amorphous InGaZnO4 with a low mass density of 5.53 g cm⁻³, Zn atom (bonded to 4 O; to 5 O without the defect; 3.45 Å from the defect) at interstitial H (charge -1; as H on metal; nearest metals Zn at 1.7 Å, Zn at 1.7 Å, Ga at 3.3 Å, Zn at 3.5 Å and In at 3.7 Å) | HSE06 on r2SCAN geometries (remark: such values missed their lab check; a learned potential made the glass; usually not the lowest form at this charge) | ⁶⁷Zn C_Q: -24.8 MHz
amorphous In-Zn oxide (In:Zn = 1:3), Zn atom (bonded to 4 O; 3.40 Å from the defect) at interstitial H (charge -1; as a hydroxyl; nearest metals Zn at 2.4 Å, In at 2.5 Å, Zn at 2.6 Å, In at 2.6 Å and Zn at 2.8 Å) | r²SCAN (remark: such values missed their lab check; a learned potential made the glass; metals trap two of the electrons, and in HSE06 such forms are almost never as stable as charge +1; includes a lasting rearrangement of the glass) | ⁶⁷Zn C_Q: -15.2 MHz | EFG asymmetry parameter η: 0.72
In-Ga-Zn oxide (amorphous, 1:1:4 metal atomic ratio), Zn atom (bonded to 4 O at 1.88 to 2.08 Å), melt-quench model no. 3, without defects | r2SCAN with semicore states (remark: such values missed their lab check; a learned potential made the glass) | ⁶⁷Zn C_Q: -24.6 MHz